DFT results

Crystal & Space group & Theory & Result \\
\hline
CaMg2Ag2 & I4/mmm & DFT-r2SCAN & unscreened plasma energy of the conduction electrons 6.28 eV; unscreened plasma energy (minimum over polarisation directions) 6.07 eV; lowest plasmon frequency 9.38 eV; −ε$_1$/ε$_2$ at 633 nm 3.0; total solar absorptance of an opaque surface 16 %; luminous transmittance T$_{lum}$ for a 10 nm thin film 45 % \\
NbRhAs$_2$ & Pnma & DFT-r2SCAN & ρλ along the worst axis 29.0 ×10⁻¹⁶ Ω m² \\